Pd₁₂In₃Sn (P4/mmm), neutral palladium-site vacancy (site 5 of 5), cell size N_atoms = 32
functional: PBEsol
DOS within ~0.4 eV of EF: 0.689 states/eV per atom

SnSi₃Ge₄ (Fmm2), indium atom occupying a tin lattice site, 1 in every 4 substituted
functional: MS1
theoretical widest band gap in the vicinity of the Fermi level: 0.749 eV
theoretical HOMO-LUMO energy gap ΔEHL: 0.000 eV

La₈Sb₃As₂S₃ (C2/m)
functional: WC
DOS within ~0.4 eV of EF: 0.372 states/eV per atom

Ti₂TaC₂N (P3̄m1)
functional: PBEsol
DOS within ~0.4 eV of EF: 0.346 states/eV per atom

NiAs-type MgSe (P6₃/mmc), (101̄0) slab, 10.0 Å thick layer
functional: LDA
electron affinity χ: 4.3 eV

Cd₂OSe (Cmc2₁), (110) slab, 3.6 Å thick layer
functional: LDA
remark: doubtful: it includes the strain energy of another functional's geometry
surface energy γ: 0.5 J m-2

CdSe (Fm3̄m), platinum atom occupying a cadmium lattice site, 1 in every 27 substituted
functional: r²SCAN
a-axis lattice constant: 5.678 Å
average distance from the impurity site to the 6 nearest atoms: 2.583 Å
lattice volume change on a per-atom basis: -0.375 %

TaCo₂B₄ (Immm), (001) slab, 18.5 Å thick layer
functional: LDA
remark: doubtful: it includes the strain energy of another functional's geometry
surface energy γ: 3.1 J m-2

PtCuAl₆ (Pmmm), cadmium atom occupying an aluminum lattice site (site 1 of 3), 1 in every 24 substituted
functional: r²SCAN
a-axis lattice constant: 2.807 Å
lattice constant b: 5.586 Å
cell length c: 7.735 Å
average distance from the impurity site to the 12 nearest atoms: 2.901 Å
lattice volume change on a per-atom basis: 1.351 %

Ti₃CrCuTe₈ (R3m)
functional: HSE06
maximum spin magnetic moment on a single atom: 3.383 μB
enthalpy of mixing ΔH_mix from the F4̄3m end members Ti₄CuTe₈ and Cr₄CuTe₈: -30.78 meV per atom

Y3Sc4InN8 (R3m), neutral N vacancy (site 3 of 8), 48-atom cell
functional: r²SCAN+D3(BJ)
remark: doubtful
theoretical widest band gap in the vicinity of the Fermi level: 0.786 eV

LaPt2B2C (I4/mmm), Ge substituting for C, 1 in 5
functional: SOGGA
DOS within ~0.4 eV of EF: 0.380 states/eV per atom

Zn₂Ti₃O₈ (C2/m), neutral interstitial lithium, cell size N_atoms = 26
functional: B3PW91
remark: doubtful
net magnetic moment of the simulation cell (spin only): 0.499 μB
maximum spin magnetic moment on a single atom: 0.218 μB

TaWReS₆, chlorine atom occupying a sulfur lattice site (next to 1 Re and 2 W) in a sheet, 1 in every 30 substituted
functional: HISS
theoretical widest band gap in the vicinity of the Fermi level: 1.637 eV
theoretical HOMO-LUMO energy gap ΔEHL: 1.637 eV
net magnetic moment of the simulation cell (spin only): 1 μB
maximum spin magnetic moment on a single atom: 0.678 μB

SrPdInGa₃ (Cmcm)
functional: PET-OMat-S (machine-learned potential)
shear modulus (VRH average): 24.46 GPa
Young's modulus E in the Hill approximation: 63.17 GPa
highest phonon frequency at q = 0 for the cell used in the calculation: 194.9 1/cm
VRH Poisson's ratio: 0.291
polycrystalline P-wave velocity: 3.545 km s⁻¹
polycrystalline transverse sound velocity: 1.924 km s⁻¹

Si₃C₂Ge (P2)
functional: r²SCAN
remark: doubtful: the average over energy may be far from the value at the Fermi level itself, and can even change the other way
DOS within ~0.4 eV of EF: 0.073 states/eV per atom

Mg₃CdO₄ (Pmn2₁), copper atom occupying a cadmium lattice site, 1 in every 4 substituted
functional: PET-OMat-S (machine-learned potential)
substitutional energy: 1.8 eV

NaAu₃TiTe₄ (P4̄3m), selenium atom occupying a tellurium lattice site, 1 in every 16 substituted
functional: r²SCAN
a-axis lattice constant: 6.461 Å
average distance from the impurity site to the 5 nearest atoms: 2.650 Å
lattice volume change on a per-atom basis: -1.112 %

BaPd₂P₂ (Cmme), nickel atom occupying a palladium lattice site (4-fold site), 1 in every 12 substituted
functional: PBEsol
DOS within ~0.4 eV of EF: 0.540 states/eV per atom

LuH2Br (R-3m), sheet, 1 layer
functional: r²SCAN+D3(BJ)
electron affinity χ: 3.0 eV

Rh2PdZn9 (P4/mmm), neutral Pd vacancy, 48-atom cell, from the pure elements
functional: HSE06
remark: doubtful: it includes the strain energy of another functional's geometry
E_form: 1.5 eV

Y₃ScAg₂ (P4/mmm), (110) slab, 7.5 Å thick layer
functional: HSE03
theoretical energy band gap: 0.0 eV

BaSnNb₂O₈ (C2/m), (110) slab, 10.0 Å thick layer
functional: PBEsol
electron affinity χ: 2.9 eV

TiNbSn₄ (I4/mcm), molybdenum atom occupying a niobium lattice site, 1 in every 4 substituted
functional: WC
DOS within ~0.4 eV of EF: 0.638 states/eV per atom

Hg3Zn2Te5 (R3m), (11-20) surface, 9.0 Å film
functional: HISS
ionization energy: 5.7 eV

CuCNS (P6₃mc), mercury atom occupying a copper lattice site, 1 in every 8 substituted
functional: PBEsol
remark: doubtful
net magnetic moment of the simulation cell (spin only): 0.101 μB
maximum spin magnetic moment on a single atom: 0.019 μB

Ca₂Mg₃Zn (R3̄m), neutral magnesium-site vacancy, 24-atom supercell, referenced to the pure elements
functional: BEEF-vdW
remark: doubtful: it includes the strain energy of another functional's geometry
E_form: 0.9 eV

Co₅GaAl₄ (P4/mmm), (110) slab, 6.0 Å thick layer
functional: PBEsol
vacuum work function: 4.9 eV

V₂RhPd₂ (I4/mmm)
functional: vdW-DF-cx
remark: doubtful: it includes the strain energy of another functional's geometry
ΔEf: -0.3 eV atom⁻¹

SrZnB₂O₅ (C2), neutral boron self-interstitial, cell size N_atoms = 27
functional: r²SCAN
net magnetic moment of the simulation cell (spin only): 1 μB
maximum spin magnetic moment on a single atom: 0.247 μB

In₃Al₂N₂P₃ (R3m)
functional: PET-OMat-S (machine-learned potential)
remark: without LO-TO splitting
highest phonon wavenumber at q = 0 (without LO–TO splitting): 682 1/cm

YPt₆B₂ (P3̄1m), carbon atom occupying a boron lattice site, 1 in every 6 substituted
functional: HSE06
DOS within ~0.4 eV of EF: 0.247 states/eV per atom